First-principles data

compound & space group & method & wavenumber of the lowest-lying optical phonon at the Brillouin zone centre (negative if imaginary) [1/cm] & direction-averaged optical dielectric constant & static refractive index n(0) averaged over directions \\
\hline
Li2SnO3 & Cmmm & GGA-PBEsol & 225.9 & 3.720 & 1.929 \\